HfZrO4 [Pc, monoclinic], vacancy on the Hf sublattice complexed with substitutional W on the Hf site (VHf–WHf), polar orthorhombic phase, Hf and Zr in alternate (001) planes, charge -1, spin 1/2, about C1 symmetry, nucleus: Zr with 7 O at 2.03 to 2.30 Å, 4.17 Å from the atom with the most spin by r²SCAN on HSE06 geometries (remark: this charge is never the stable one; the isotropic part lacks core polarization; in a test radical the isotropic part was over 25% off the all-electron value) -> ⁹¹Zr anisotropic hyperfine coupling constant b (A∥ = a + 2b) -3.20 MHz
m-ZrO2, substitutional Pt on the Zr site (PtZr), charge -3, spin 1/2, about C1 symmetry, nucleus: Zr with 7 O at 2.08 to 2.31 Å and 1 Pt at 2.79 Å, 2.79 Å from the atom with the most spin by r²SCAN on HSE06 geometries (remark: hardly checked against measurements for such a metal; this charge is never the stable one; the isotropic part lacks core polarization; in a test radical the isotropic part was over 25% off the all-electron value) -> ⁹¹Zr anisotropic hyperfine coupling constant b (A∥ = a + 2b) -0.48 MHz